With HISS, we obtain for a Ga dangling bond with two Sb and one O back-bond near the Al2O3/Ga-terminated GaSb(001) interface (0.0 Å from interface 1 into the GaSb, whose upper (001) face is cation-terminated and abuts Al2O3) (remark: one site in one model; shallow levels aren't counted) a stable charge with the Fermi level at the VBM of GaSb of 1 e and a stable charge with the Fermi level at the CBM of GaSb of -1 e.